{"formula": "amorphous In-Ga-Zn oxide (In:Ga:Zn = 2:3:1)", "case": "In atom (neighbours O at 2.04, 2.11, 2.14, 2.20 and 2.25 Å; nearest metal Zn at 3.06 Å; 4.73 Å from the defect) at an O vacancy (charge +1; the missing O was bonded to 1 In, 1 Ga and 2 Zn; nearest metals Zn at 1.9 Å, Zn at 1.9 Å, Ga at 2.0 Å, In at 2.4 Å and In at 3.3 Å)", "xc": "HSE06 on r²SCAN geometries", "remark": "a learned potential made the glass; the structure isn't a minimum in HSE06; this form is never the stable one in HSE06", "s-orbital spin population in the atom's PAW sphere [electrons]": 0.002, "on-site p spin magnetisation within the PAW radius [electrons]": 0.000, "local d spin magnetization in the PAW sphere [electrons]": 0.000}
{"formula": "amorphous gallium-zinc oxide (5:1 Ga:Zn)", "case": "H atom (neighbours Ga at 1.66 Å (which has 3 O), Ga at 1.78 Å (4 O); nearest O at 2.56 and 2.57 Å) at an O vacancy holding one H (charge 0; as H on metal; the missing O was bonded to 3 Ga; nearest metals Ga at 1.7 Å, Ga at 1.8 Å, Ga at 2.4 Å, Ga at 3.4 Å and Ga at 3.7 Å)", "xc": "LAK on r²SCAN geometries", "remark": "a learned potential made the glass; this form is never the stable one in HSE06", "s-orbital spin population in the atom's PAW sphere [electrons]": 0.001}